Simulation summary

Calculations on MnFeCo2 (P4/mmm) with DFT (r2SCAN) yield an avg. imaginary dielectric constant from band-to-band transitions (800–2500 nm) of 29.2, a volume-normalized absorption cross-section of a small spherical particle in water, averaged over λ = 700–1350 nm of 4.9 μm² per μm³ and a volume-normalized absorption cross-section of a small spherical particle in water, averaged over λ = 400–700 nm of 11.2 μm² per μm³. Calculations on Pb5ZrTi4O15 (Cmm2) with r²SCAN+rVV10 yield a theoretical density of 7.93 g/cm³, an energy above the convex hull of competing phases of 9 meV/atom and a crystal binding energy relative to isolated atoms of 5.99 eV atom⁻¹. Calculations on Ag3GeO4 (P-1) with DFT (r2SCAN) yield a formation energy per atom of -0.72 eV atom⁻¹. Calculations on antiperovskite Sr3SbN (Pm-3m) with HSE06 with independent particles, at long wavelengths yield a long-wavelength birefringence in the independent-particle approximation with HSE06 bands of 0.000 and a HSE06 independent-particle refractive index in the long-wavelength limit of 2.74. With r²SCAN+rVV10, we obtain for BaCdBi2 (I4/mmm) a net magnetic moment μ of 0.00 μ_B/atom. With r²SCAN+rVV10, we obtain for the (110) surface of Ag2CuTaTe4 (P-42m) a surface energy per unit area of 0.56 J/m^2. Calculations on SrYAgS3 (C2/m) with hybrid DFT (HSE06) yield a theoretical lowest direct bandgap of 1.78 eV. Calculations on In2TiO5 (Pnma) with DFT (r2SCAN) yield a K0 of 183 GPa.